Task: estimate the DFT (PBEsol) result for W_6 on TiN(111):O, with O in all sites of the next N layer (lowest form found, unreacted with the surface) (remark: the same calculation in r2SCAN+rVV10 missed its lab check; an idealized termination).
Answer: binding energy per atom against isolated adatoms (positive if bound) 1.13 eV, energy per atom relative to the bulk metal 2.97 eV and binding energy per atom against free atoms (positive if bound) 6.18 eV